DFT results

| Formula | Symmetry | System | Method | Remark | Result |
|---|---|---|---|---|---|
| MnAu$_4$Ag | #123 | - | BEEF-vdW | not the ground state | computed E$_g$ 0.00 eV |
| Mn$_2$Pd$_5$Cu | #139 | nickel-for-copper substitution, on 1 of 4 sublattice sites | HISS | - | average DOS within approximately ±0.4 eV of the Fermi level 0.296 states/eV per atom; DOS spin polarization near E$_F$ -17.78 %; total magnetic moment per cell 40.37 μB; largest single-site spin moment (m$_{max}$) 4.564 μB |
| Li2HfCl6 | - | Br substituting for Cl in a sheet, 1 in 24 | r2SCAN+D3(BJ) | doubtful: it includes the strain energy of another functional's geometry | substitution energy 0.47 eV |
| Ti3WO8 | P2 | - | PBEsol | - | heat of formation -2.81 eV/atom |
| MgNi$_2$Pd$_2$Ag$_4$ | #71 | - | LDA (VWN) | - | average DOS within approximately ±0.4 eV of the Fermi level 0.952 states/eV per atom |
| Zr$_2$TiTe$_6$ | #12 | freestanding sheet, 2-layer | LDA | - | computed E$_g$ 0.00 eV |
| Nb$_5$Te$_4$ | #87 | - | PBEsol | - | average DOS within approximately ±0.4 eV of the Fermi level 0.620 states/eV per atom; arithmetic mean of the Voigt and Reuss shear moduli 48.14 GPa; Hill-averaged Young's modulus 125.0 GPa; C$_{11}$ 148.0 GPa; C$_{12}$ 93.41 GPa; C$_{13}$ 73.09 GPa |
| Ti$_4$Ir$_2$Co | #166 | (0001) slab, 13.8 Å slab | BEEF-vdW | - | vacuum work function 3.18 eV |
| Rh$_8$Sn | #139 | (110) slab, 11.5 Å slab | HSE06 | doubtful: it includes the strain energy of another functional's geometry | γ$_{surf}$ 2.39 J m-2 |
| ordered RuGe$_{0.5}$Sn$_{0.5}$ | #123 | neutral germanium vacancy defect, 32-atom host supercell, chemical potentials taken from the elemental phases | PBEsol | - | E$_f$ 1.90 eV |
| Ca$_3$PdIn$_3$Ge$_2$ | #157 | - | r2SCAN+SOC | doubtful: the k-mesh, or the interpolation on it, may be too coarse | average DOS within approximately ±0.4 eV of the Fermi level 0.311 states/eV per atom |
| Mo$_3$VSe$_7$Te | #156 | antimony-for-selenium substitution (site 4 of 7), on 1 of 21 sublattice sites | rVV10 | - | average DOS within approximately ±0.4 eV of the Fermi level 0.332 states/eV per atom; DOS spin polarization near E$_F$ 2.23 %; total magnetic moment per cell 2.893 μB; largest single-site spin moment (m$_{max}$) 0.870 μB |
| Mn$_2$ZrGe$_2$ | #139 | - | PBEsol | - | bulk modulus B$_0$ 160 GPa |
| MoVS3Te | P-6m2 | - | r2SCAN+D3(BJ) | - | lattice parameter a 3.254 Å; lattice parameter c 25.25 Å |
| ordered Cd$_{0.25}$Hg$_{0.25}$Zn$_{0.5}$Te | #6 | - | PBEsol | - | computed E$_g$ 0.36 eV |
| Ti4Mn4VFe3Al4 | P-43m | - | PBEsol | doubtful | reflectance R at λ = 589 nm 53.30 %; refractive index at 589 nm 3.692; refractive index at 193 nm 1.309 |